Simulation summary

Task: estimate the r²SCAN+rVV10 result for YPb2AgSe4 (Cmmm).
Answer: volume 27 Å³/atom

Q: What does r2SCAN give for β-FeB (Pnma)?
A: The size of the spin polarisation at Fermi level is 46 %.

Q: What does r²SCAN+rVV10 give for TaLi2KS4 (Ama2)?
A: The energy of formation is -1.4 eV/atom.

Q: What does PBEsol+U+V give for RhTeCl (C2/m) (element: Rh)?
A: The mean U by linear response is 6.00 eV, the mean V to the ligands by linear response is 0.50 eV and the d share of the valence-band top by PBEsol+U+V is 34 %.

Task: estimate the HSE06 result for AlAuHf (F-43m).
Answer: volume 20 Å³/atom

Task: estimate the r²SCAN0 result for MgRa2Cl6 (Fm-3m).
Answer: energy of formation -2.7 eV/atom

Q: What does PBE give for Li4BeN2 (R-3m)?
A: The density is 1.63 g/cm³, the energy above competing phases is -9 meV/atom and the cohesive energy is 3.56 eV/atom.

Q: What does r2SCAN give for Li6NiN3 (Cm)?
A: The volume is 9 Å³/atom.

Q: What does r2SCAN give for ReVTa2 (Fm-3m) (spin polarization neglected)?
A: The density is 15.66 g/cm³, the cohesive energy is 7.33 eV/atom and the states at Fermi level is 0.94 per eV per atom.

Q: What does r²SCAN+U give for Ca3WO6 (R-3) (element: Ca)?
A: The mean binding energy of Ca in the voids is 1.18 eV per atom, the mean voltage on filling with Ca is 0.59 V, the swelling on filling with Ca is 10.9 % and the energy above rivals once filled with Ca is 162 meV per atom.

Task: estimate the r²SCAN+rVV10 result for BiYEu (I4/mmm).
Answer: density 7.63 g/cm³, energy above competing phases 6 meV/atom, cohesive energy 3.98 eV/atom and states at Fermi level 0.60 per eV per atom

Task: estimate the rev-vdW-DF2 result for GeNBr (Pca2_1).
Answer: net moment 0.0 μB/atom

Q: What does HSE06 give for LuLiK2F6 (Fm-3m)?
A: The theoretical least direct gap is 9.01 eV.

Task: estimate the r2SCAN result for Th2LaO4N (Imm2).
Answer: density 8.30 g/cm³, energy above competing phases 51 meV/atom and cohesive energy 7.45 eV/atom

Task: estimate the r²SCAN+U result for CuFeO(AsO4) (C2/c).
Answer: largest atomic moment 4.00 μB, magnetisation 0.00 T and lead of parallel spins over the best other order -52 meV per magnetic atom

Task: estimate the r²SCAN+rVV10 result for ReLi2I6 (P-62m).
Answer: net moment 0.3 μB/atom